{"compound": "an O vacancy holding one H in amorphous In-Ga-Zn oxide (In:Ga:Zn = 1:3:2)", "system": "mean over sites", "method": "HSE06 (relaxed in HSE06)", "remark": "a learned potential made the glass; not checked against measurements; the RPA puts such levels lower in energy; some of its traps are shallow in r2SCAN, and may ionise in a larger cell", "trap depth E_c − E_t (+/-) [eV]": -0.31, "trap depth below E_C of the (+1/-1) level, after any downhill migration hop in each charge state [eV]": -0.44}
{"compound": "bare Ir(111)", "system": "surface Ir atom (bonded to 9 Ir, and to O of the adsorbate; level with the adsorbate-free surface's top heavy atom) beside intact adsorbed SO2, coverage 0.98 per nm²", "method": "r2SCAN+rVV10", "min. Ir-Ir bond distance [Å]": 2.64, "largest bond length d(Ir–Ir) [Å]": 2.80, "distance from surface Ir to the bonded O atom of the adsorbate [Å]": 2.14}
{"compound": "hexagonal MoSi2(10-11) surface (Si-terminated) containing one O-on-Mo point defect at a depth of 1.7 Å", "system": "optimized geometry has O off its nominal site", "method": "RPBE on rescaled rev-vdW-DF2 geometries", "remark": "the same calculation in rev-vdW-DF2 missed its lab check on pure metals; metastable, as the impurity lies lower away from the site", "O_Mo defect formation energy with chemical potentials from gas-phase H2O minus H2 for O and the elemental solid for Mo [eV]": 2.06, "energy of segregation from the corresponding site 4.6 Å deep to this site (negative if favorable) [eV]": -1.52}
{"compound": "hydrogenated amorphous silicon carbonitride (SiCN:H) with 39% H (modelled as Si36N22C28H54)", "system": "one Kr atom, at one cell's bottleneck, centred 1.69 Å from the nearest atom of the undisturbed glass, closest contact Kr to H 2.72 Å, at the transition state", "method": "r2SCAN+rVV10", "remark": "the glass is a bond-switching model", "net charge on the Kr atom by Bader partitioning [e]": 0.00, "largest shift in position of a host atom [Å]": 1.42, "distortion energy of the glass matrix [eV]": 0.32}
{"compound": "unsupported 8-cation-layer HfO2 (-101) slab cleaved from the monoclinic P21/c phase", "system": "1 HCl(ads) per side per cell, cell area 35 Å²", "method": "r2SCAN+rVV10", "remark": "not checked against measurements; sensitive to the arrangement of H; the k-mesh can miss a band edge", "average bulk-based EA of the two surfaces [eV]": 3.58}
{"compound": "Cu", "space_group": "Fm-3m, No. 225", "system": "interstitial O paired with Ni substituting for Cu, 108-site supercell, pair separation 1.87 Å, 4 common host neighbors, O coordinated by 5 Cu", "method": "r2SCAN meta-GGA", "remark": "not checked against measurements", "binding energy E_b (positive values indicate an attractive interaction) [eV]": 0.088}
{"compound": "3C-SiC", "system": "substitutional copper on the silicon site, defect conc. 1E20/cm³, zero charge, 3 unpaired e⁻", "method": "r2SCAN + T-matrix and Boltzmann transport", "remark": "this method missed its lab check; leaves out scattering by the defect's spin or reorientation; may not be converged in the phonon mesh", "lattice thermal conductivity reduction at room temperature [%]": 53, "1/κ_defective − 1/κ_pristine at room temperature [m K/kW]": 2.2}
{"compound": "[Pd(C2H3N3)(H2O)3]2+ in water", "system": "square planar, singlet, ligand bound by 1 ring N, protonated at ring N; ligand, in any protonation state: 1,2,4-triazole", "method": "ωB97M-V/SMD//B3LYP-D4 with no outer waters", "E(HOMO) [eV]": -10.743, "lowest virtual orbital energy ε_L (possibly a diffuse state) [eV]": -0.774, "Gibbs energy of solvation in a continuum solvent [kJ/mol]": -852.7, "dipole moment relative to the centre of mass [D]": 5.15}
{"compound": "reaction Mo(PhEt)* + O* → Mo(cyclo[C(CHCH3)CHCHCHCHCH])* + OH* on Mo(111)", "system": "PhEt: ethylbenzene", "method": "r2SCAN+rVV10//rev-vdW-DF2", "remark": "this method puts whole depositions too far uphill", "ΔE of reaction with adsorbates at infinite separation [eV]": 0.36}
{"compound": "amorphous Ga-Zn oxide (Ga:Zn = 2:1)", "system": "H atom (neighbours Ga at 1.57 Å (which has 3 O); nearest O at 2.38 and 2.42 Å) at an O vacancy holding one H (charge -1; as H on metal; the missing O was bonded to 2 Ga and 1 Zn; nearest metals Ga at 1.4 Å, Zn at 1.5 Å, Ga at 2.1 Å, Zn at 3.1 Å and Ga at 3.3 Å)", "method": "HSE06 on r2SCAN geometries", "remark": "such values missed their lab check, which had only other elements; a learned potential made the glass; metals trap two of the electrons, and in HSE06 such forms are almost never as stable as charge +1", "C_Q (e²qQ/h) of ²H [MHz]": 0.077, "quadrupolar asymmetry parameter η_Q": 0.12}
{"compound": "gas-phase ligand exchange between SiF4 and AlH(CH3)2 to form SiHF3 and Al(CH3)2F", "method": "transition-state theory with Eckart tunneling on PBE0-D3(BJ)//ωB97X-D3(BJ)", "remark": "not checked against measurements; overstated, as the saddle lies below the reactants", "common logarithm of the high-pressure limiting rate coefficient in cm³ molecule⁻¹ s⁻¹ at 100 °C": -12.3, "common logarithm of the high-pressure limiting rate coefficient in cm³ molecule⁻¹ s⁻¹ at 200 °C": -12.7, "common logarithm of the high-pressure limiting rate coefficient in cm³ molecule⁻¹ s⁻¹ at 300 °C": -13.0, "common logarithm of the high-pressure limiting rate coefficient in cm³ molecule⁻¹ s⁻¹ at 400 °C": -13.1}
{"compound": "fluorinated monoclinic ZrO2(-111), with 18.0 F per nm²", "system": "etch step HCl(g) → Cl (on 1 Zr) + H (on 1 O) (HCl splitting its H-Cl bond, starting over Zr and O), periodic slab with a lateral area of 1.33 nm²", "method": "r2SCAN+rVV10", "remark": "not checked against measurements; a higher saddle may lie on the way; the saddle covers only a later part of the step; the saddle covers only part of the step; the surface is metastable, as it has a lower form", "backward activation energy E_a,b [eV]": 0.07}
{"compound": "bond scission in adsorbed C2H2 to give 2 CH* on the Al/Ni-terminated surface of NiAl(110)", "method": "r2SCAN+rVV10//rev-vdW-DF2", "remark": "not checked against measurements", "ΔE of reaction with adsorbates at infinite separation [eV]": 0.52}
{"compound": "amorphous In-Ga-Zn-O (In:Ga:Zn = 3:1:1)", "system": "Zn atom (neighbours O at 1.88, 1.95 and 1.97 Å; H at 1.68 Å; nearest metal Zn at 2.88 Å; 1.68 Å from the defect) at an O vacancy holding one H (charge -1; as H on metal; the missing O was bonded to 3 In; nearest metals In at 1.8 Å, In at 2.0 Å, In at 2.5 Å, Zn at 2.6 Å and In at 3.6 Å)", "method": "r2SCAN ΔSCF", "remark": "not checked against measurements; a learned potential made the glass; metals trap two of the electrons, and in HSE06 such forms are almost never as stable as charge +1; without the cell's charged background, about 0.2 eV higher per unit of positive charge", "ΔE_B(Zn 2p) with respect to the pristine-film Zn average [eV]": -0.33}
{"compound": "Al(N(CH3)2)(CH3)* → Al(CH3)* + N(CH3)2* on the Al-terminated Al3Ta(110) surface", "method": "optB88-vdW//rev-vdW-DF2", "remark": "the same calculation in rev-vdW-DF2 missed its lab check", "forward activation barrier from the adsorbed reactant [eV]": 0.96}
{"compound": "InGaZnO4 (indium gallium zinc oxide)", "space_group": "P2/m, No. 10", "system": "zinc-on-gallium antisite, Ga and Zn ordered in rows, charge +1, spin 1, about Cs symmetry, nucleus: Zn with 4 O at 1.94 to 1.99 Å, 2.47 Å from the atom with the most spin, mean of 2 alike", "method": "DD-PBE0 on HSE06 geometries", "remark": "the sign means little, as η is near 1", "C_Q(⁶⁷Zn) [MHz]": 6.03}